With r2SCAN meta-GGA, we obtain for ErMnCo in Imma, orthorhombic a shear modulus of 31 GPa and a Young's modulus of 85 GPa.
With r2SCAN meta-GGA, we obtain for Cs3As7 in Cmc2_1, orthorhombic a net moment of 0.0 μB/atom.
With the Boltzmann equation for a metal (r2SCAN, scaled by Ziman's formula, with PBEsol's spin-orbit correction), we obtain for Hf2NbHgB4 in R-3m, rhombohedral (spin-orbit: if heavy) a phonon-limited resistivity at 77 K by Ziman's formula in r2SCAN, with any correction for spin-orbit coupling of 2.18 μΩ cm.
With r2SCAN meta-GGA, we obtain for TiNiGe in Pnma a shear modulus of 92 GPa and a Young's modulus of 234 GPa.